[DFT (r2SCAN)] MgPtIn (F-43m), (110) surface, 11.1 Å film: ⟨d_NN⟩ = 2.684 Å, geometric slab thickness excluding atomic radii = 8.988 Å, shortest interatomic contact = 2.646 Å
[DFT (r2SCAN)] BaMnPtO₆(112̄0) (P312), thickness t = 10.2 Å: electron affinity = 5.67 eV
[SevenNet-0 (machine-learned potential)] Ti2PtNiCu2Al2 (P-4m2), neutral Ti-on-Ni antisite, 32-atom cell, from the pure elements: E_f = 0.65 eV
[DFT-PBEsol] Pt₃Ni₄(010) (Immm), thickness t = 7.1 Å: net spin moment = 0.57 μB per atom
[DFT (r2SCAN)] Sc₂ZnAl₂(100) (P4/mbm), thickness t = 6.5 Å: ⟨d_NN⟩ = 2.686 Å, geometric slab thickness excluding atomic radii = 5.350 Å, shortest interatomic contact = 2.549 Å
[DFT-PBEsol] Pd₂InGa(101̄0) (P6₃/mmc), thickness t = 10.8 Å: work function Φ = 4.47 eV
[hybrid DFT (HSE06)] In₆N₂PAs₃ (P1), neutral phosphorus on the nitrogen site (site 2 of 2), supercell of 24 atoms: computed occupied-unoccupied gap = 0.110 eV
[SOGGA] ZrTaAlC (Imm2) (remark: doubtful: it includes the strain energy of another functional's geometry): formation energy = -0.65 eV per atom